First-principles data

According to r2SCAN+rVV10, BCl3 on clean CoSi2(111) with a Si-Co-Si trilayer termination (not dissociated, surface concentration 0.91E14 cm-2) (remark: not checked against measurements; at best metastable, as a reacted form is lower in r2SCAN+rVV10) has an adsorption energy (negative if bound) of -0.66 eV.
According to r2SCAN+rVV10, HfF4 adsorbed on Mo(110)-(2×1)-O with 0.5 ML O in threefold hollows (not dissociated, surface concentration 0.89E14 cm-2) (remark: not checked against measurements) has an adsorption energy (negative if bound) of -1.94 eV.